Calculated properties

(11-20) CuPt-ordered GaInAs2 surface (space group R3m), 8.3 Å film; r2SCAN; electron affinity χ 3.8 eV
(110) beta-LiAl surface (space group Fd-3m), 20.2 Å film; PBEsol; D(E) averaged from about 0.2 eV below to about 0.2 eV above E_F 0.183 states/eV per atom
(001) FeSiO3 surface (space group C2/c), 7.5 Å film; PBE; mean NN distance 1.698 Å; vertical distance between the film's topmost and bottommost nuclei 6.216 Å; minimum atomic pair distance r_min 1.574 Å
ZrTiO4 (space group Pmma); PBEsol; volume per atom 13 Å³ per atom
WSSe (space group R3m), 2D slab, 2 layers; PBE+D3(BJ) (remark: doubtful); E_vac − E_VBM 4.2 eV
GaAlO3 (space group Cm), N_O center (next to 3 Ga), 16.7% N; PBEsol; net μ_spin per cell 1 μ_B; maximum local spin moment 0.584 μ_B
rock-salt SrTe (space group Fm-3m), (110) surface, 7.1 Å film; WC; E_vac − E_VBM 3.4 eV
In4As3N (space group P-43m); SevenNet-l3i5 (machine-learned potential); highest Γ-point phonon frequency of the simulation cell 365.9 cm^-1; mixing energy relative to InAs and InN in the F-43m structure 116.2 meV/atom